First-principles data

compound & space group & method & result \\
\hline
MnF$_5$ & Pnma & hybrid DFT (HSE06) & calculated lowest direct bandgap 2.16 eV \\
PdAgRbCl$_6$ & P312 & hybrid DFT (HSE06) & calculated lowest direct bandgap 1.79 eV; calculated SOC-corrected band gap 1.68 eV \\
K5Tl(CO3)Se3 & P-1 & hybrid DFT (HSE06) & calculated lowest direct bandgap 2.52 eV; calculated SOC-corrected band gap 2.46 eV; calculated lowest direct bandgap including spin-orbit interaction 2.46 eV \\
barium hafnium sulfide & P4/mbm & hybrid DFT (HSE06) & calculated lowest direct bandgap 1.85 eV; calculated SOC-corrected band gap 1.55 eV; calculated lowest direct bandgap including spin-orbit interaction 1.71 eV \\
C3H15Cl3MnNO3P & P21 & hybrid DFT (HSE06) & calculated lowest direct bandgap 5.36 eV \\
ordered SnSe$_{0.5}$S$_{0.5}$ & P2$_1$/m & hybrid DFT (HSE06) & calculated lowest direct bandgap 1.42 eV; calculated SOC-corrected band gap 0.93 eV; calculated lowest direct bandgap including spin-orbit interaction 1.40 eV \\
Ir$_2$PdO$_6$ & P321 & hybrid DFT (HSE06) & calculated lowest direct bandgap 1.11 eV \\
C$_{14}$H$_8$Ag$_2$N$_8$ & P$\bar{1}$ & hybrid DFT (HSE06) & calculated lowest direct bandgap 2.96 eV; calculated SOC-corrected band gap 2.94 eV \\